crystal	symmetry	method	electron effective mass [m₀]
Al₂CO	R3̄m, rhombohedral	r2SCAN	0.31